Computed values

HSE06 hybrid DFT gives a C dangling bond (backed by three Si) near the interface of SiO2 on 4H-SiC(11-20) (0.9 Å into the 4H-SiC from interface 2) (remark: one site in one model; this method missed its lab check) an isotropic C-13 hyperfine coupling of the atom with the most spin (charge state 0) of 104.9 MHz.